Calculated properties

We ran r²SCAN on SrGeF6 (strontium hexafluorogermanate) in R-3m and found that its hole eff. mass (directional harmonic avg.) is 2.781 m_e. We ran TASK on InSeS in P2_1/c and found that its hole eff. mass (directional harmonic avg.) is 0.965 m_e. We ran LDA on MgPb3SnTe5 in R3m and found that its hole eff. mass (directional harmonic avg.) is 0.095 m_e. We ran LDA on AgZn2AlO4 in I-42m and found that its hole eff. mass (directional harmonic avg.) is 2.250 m_e. We ran LDA on Cs2ScInBr6 in R-3 (remark: doubtful) and found that its hole eff. mass (directional harmonic avg.) is 0.647 m_e. We ran SCAN+rVV10 on Al4PAsSb2 in P-4m2 and found that its hole eff. mass (directional harmonic avg.) is 0.234 m_e. We ran LDA on Ba3SeO6 in R-3 (remark: doubtful) and found that its hole eff. mass (directional harmonic avg.) is 2.627 m_e. When Na2SrSnBr6 in R3 is calculated with r²SCAN (remark: doubtful: two programs disagree under PBEsol), the hole eff. mass (directional harmonic avg.) is 4.773 m_e. We ran r²SCAN+D3(BJ) on LaYCu2Se4 in P-3m1 and found that its hole eff. mass (directional harmonic avg.) is 0.619 m_e. We ran LDA on Cs3HF2 in P-3m1 (remark: doubtful) and found that its hole eff. mass (directional harmonic avg.) is 7.301 m_e. We ran GGA-PBEsol on Bi2AlO4F in C2/m and found that its hole eff. mass (directional harmonic avg.) is 1.008 m_e, its G_H is 27.21 GPa, its E_Hill is 71.24 GPa, its polycrystalline Poisson's ratio ν (Hill average) is 0.309 and its aggregate compressional wave velocity V_P is 3.604 km/s. When Mg2Sb2S4BrCl in Cm is calculated with SCAN, the hole eff. mass (directional harmonic avg.) is 2.087 m_e and the excess enthalpy over a mechanical mixture of C2/m MgSbS2Br and C2/m MgSbS2Cl is -1.253 meV atom⁻¹. We ran r²SCAN on Pb5Hg2S6Se in Imm2 and found that its hole eff. mass (directional harmonic avg.) is 0.884 m_e. When Mo3S5Se in P3m1 is calculated with LDA, the hole eff. mass (directional harmonic avg.) is 0.840 m_e. When CsNaLiSb in R3m is calculated with GGA-PBEsol (remark: doubtful: the gap is so narrow that the bands may be inverted), the hole eff. mass (directional harmonic avg.) is 0.515 m_e. We ran GGA-PBEsol on MgZnY4O8 in F-43m and found that its hole eff. mass (directional harmonic avg.) is 1.171 m_e, its G_H is 63.11 GPa, its E_Hill is 162.2 GPa, its maximum zone-centre phonon frequency ω_max of the modelled cell is 545.5 cm-1, its excess enthalpy over a mechanical mixture of Fd-3m ZnY2O4 and Fd-3m MgY2O4 is -1.009 meV atom⁻¹ and its polycrystalline Poisson's ratio ν (Hill average) is 0.285. We ran PBEsol+D3(BJ) on LuCaPO in R-3m and found that its hole eff. mass (directional harmonic avg.) is 1.892 m_e. We ran GGA-PBEsol on Mg2Cd3HgS6 in P3m1 and found that its hole eff. mass (directional harmonic avg.) is 0.361 m_e, its G_H is 17.28 GPa, its E_Hill is 47.26 GPa, its C11 is 89.44 GPa and its C12 is 48.66 GPa. We ran rVV10 on ZrTiSnS6 in Cm and found that its hole eff. mass (directional harmonic avg.) is 0.738 m_e. We ran r²SCAN on YAgOS in R-3m and found that its hole eff. mass (directional harmonic avg.) is 1.428 m_e. We ran LDA on Cu2ZnI4 in P-42m and found that its hole eff. mass (directional harmonic avg.) is 0.487 m_e, its G_H is 15.62 GPa, its E_Hill is 40.62 GPa, its C11 is 47.16 GPa and its C12 is 26.85 GPa. We ran r²SCAN on Rb2Na2SeTe in P4mm (remark: doubtful) and found that its hole eff. mass (directional harmonic avg.) is 1.160 m_e. When Ga2AlInAs3Sb in Cm is calculated with HSE, the hole eff. mass (directional harmonic avg.) is 0.134 m_e and the excess enthalpy over a mechanical mixture of Fmm2 Ga2Al2As3Sb and Fmm2 Ga2In2As3Sb is -0.981 meV atom⁻¹. We ran mBJ on CsBiS2 in R3m and found that its hole eff. mass (directional harmonic avg.) is 1.911 m_e. We ran GLLB-SC on Sr2MgSe3 in P-3m1 and found that its hole eff. mass (directional harmonic avg.) is 0.518 m_e. We ran LDA (VWN) on SrAg2S2 in P-3m1 and found that its hole eff. mass (directional harmonic avg.) is 0.293 m_e. When PbGa2Te4 in Cccm is calculated with GGA-PBEsol, the hole eff. mass (directional harmonic avg.) is 0.405 m_e, the G_H is 16.58 GPa, the E_Hill is 42.16 GPa, the polycrystalline Poisson's ratio ν (Hill average) is 0.272 and the aggregate compressional wave velocity V_P is 2.833 km/s. When Cu2CdSiS2Te2 in C2 is calculated with r²SCAN, the hole eff. mass (directional harmonic avg.) is 0.299 m_e and the maximum zone-centre phonon frequency ω_max of the modelled cell is 463.8 cm-1. When CuSbTe2 (copper antimony ditelluride) in Pnma is calculated with r²SCAN, the hole eff. mass (directional harmonic avg.) is 0.743 m_e. We ran mBJ on Rb2Li4PSb in Pmm2 and found that its hole eff. mass (directional harmonic avg.) is 0.516 m_e. We ran AK13 on SrAlGaPo4 in I222 and found that its hole eff. mass (directional harmonic avg.) is 0.292 m_e. When Pb2Cd2S3Te in Cm is calculated with LDA (remark: doubtful: it relaxed to a cell whose proportions differ from the given one's by over 8%), the hole eff. mass (directional harmonic avg.) is 0.452 m_e, the G_H is 24.23 GPa, the E_Hill is 63.90 GPa, the polycrystalline Poisson's ratio ν (Hill average) is 0.318 and the aggregate compressional wave velocity V_P is 3.482 km/s.